DFT results

According to rev-vdW-DF2, CH₂CH₂OH adsorbed on CH₂CHCH₂-precovered Ru(0001) with 2.9 CH₂CHCH₂ per nm² (slab cell with a surface area of 1.02 nm²) has a shortest bond from adsorbate C to surface Ru of 2.17 Å, a shortest bond from adsorbate O to surface Ru of 2.28 Å, a longest C-H bond length within the adsorbate of 1.14 Å, a C-C bond length within the adsorbate of 1.52 Å, a C-O bond length within the adsorbate of 1.45 Å and a O-H bond length within the adsorbate of 0.99 Å.